DFT results

[PET-MAD-S 1.6 (machine-learned potential)] Ga5 Ru4 Zn1 (P4/mmm): formation energy per atom = -0.29 eV per atom
[DFT (PBEsol)] Bi6 O12 Os1 (R-3), at 12 GPa: mean density of states in a window of roughly ±0.4 eV centred on EF = 0.297 states/eV per atom
[HSE06@PBE] Mg2Si (Fm-3m), +2.4% uniaxial strain along [111], other dimensions held: theoretical minimum direct band gap = 2.291 eV [observed: unstrained Mg2Si (fluorite, Fm-3m): smallest direct gap = 2.1 eV (Γ15 to Γ1 transition, from optical spectra)]
[HSE06 hybrid DFT] Cl4 H2 Sn2 (P21/c), at 1.5 GPa: theoretical bandgap energy = 4.26 eV
[PET-OMAD-S (machine-learned potential)] Al1 Pd2 Y1 (P63/mmc), +2% biaxial strain in the (0001) plane: cell volume per atom = 18.7 Å³/atom
[AM05] Al2 Co1 Nb1 W2 (Pmma): cell volume per atom = 14.5 Å³/atom
[SevenNet-l3i5 (machine-learned potential)] ScGaSi2 (P-3m1): cell volume per atom = 18.4 Å³/atom
[r2SCAN meta-GGA] Nb3Si2 (P4/mbm), at 5 GPa: cell volume per atom = 15.5 Å³/atom